Computed values

compound; space group; case; method; D(E) averaged from about 0.2 eV below to about 0.2 eV above E_F [states/eV per atom]
trigonal CoAgCu₂Al₆; P3m1; shear strain of +4.5% between the [11̄00] and [112̄0] directions; WC; 0.205